Calculated properties

tetragonal Ta2AgAl5 (space group P4/mmm, #123), substitutional Pt on the Ag site, 1 in 4 / PET-MAD-S 1.6 (machine-learned potential) / substitution energy: -1.5 eV
trigonal Mo4SeTe7 (space group P3m1, #156), neutral interstitial H, 36-atom cell / rev-vdW-DF2 / largest shift of a host atom: 0.068 Å
rhombohedral Si3Ge3N8 (space group R3, #146), neutral N vacancy defect (next to 2 Ge and 1 Si), 28-atom cell, from the pure elements / GGA-PBEsol / formation energy: 3.4 eV
Ga6Te3Se2S, 2D slab / GGA-PBE (remark: doubtful) / ionization potential: 5.6 eV
hexagonal PbFCl (space group P6_3/mmc, #194), substitutional O on the F site, 25% O / GGA-PBE (remark: doubtful) / net spin moment of the cell: 0.406 μB / largest spin moment on one atom: 0.182 μB
trigonal Al4Se3S (space group P3m1, #156), substitutional Zn on the Al site (site 4 of 4), 1 in 16 / r2SCAN+D3(BJ)-ATM / net spin moment of the cell: 1 μB / largest spin moment on one atom: 0.068 μB
FeB-type titanium monosilicide, (001) facet, 5.0 Å film / GGA-PBEsol / work function: 4.4 eV
InGaAl2N4 (space group I-4), neutral Ga vacancy, 40-atom cell, from the pure elements / LDA / formation energy: 8.0 eV
TiCr3Fe4S8 (space group P-3m1) / RPBE (remark: not the ground state; doubtful) / net magnetic moment: 1.3 μB per atom
1T-SnSe2 (space group P-3m1), sheet, 3 layers / LDA / calculated smallest direct gap: 0.847 eV [experiment: bulk SnSe2 (CdI2 type, P-3m1): smallest direct gap = 1.97 eV (single crystal, 77 K, allowed direct transitions, optical absorption edge)]
monoclinic In8AlGaP2As8 (space group Pm, #6) / vdW-DF-cx (remark: doubtful: it includes the strain energy of another functional's geometry) / energy of mixing from In4AlPAs4 and In4GaPAs4 in the R3m structure: 0.577 meV/atom
trigonal InGaAs2 (space group P3m1, #156), substitutional Ge on the As site (next to 1 Ga and 3 In), 1 in 18 / GGA-PBEsol / substitution energy: 1.1 eV
trigonal CdHgSe2 (space group P3m1, #156), (11-20) facet, 4.4 Å film / HSE / electron affinity: 3.7 eV
monoclinic SnSi5C3Ge3 (space group Cm, #8) / GFN1-xTB (tight binding) / density of states within about 0.4 eV of the Fermi level: 0.214 states/eV per atom
trigonal In3AlN4 (space group P3m1, #156), neutral In vacancy defect (site 1 of 3), 32-atom cell / LDA (remark: doubtful: the moment doesn't fit the electron count, so bands are partly filled on this k-mesh) / net spin moment of the cell: 2.775 μB / largest spin moment on one atom: 0.657 μB
cubic KNa2CoF6 (space group Fm-3m, #225) / GGA-PBEsol / largest spin moment on one atom: 3.105 μB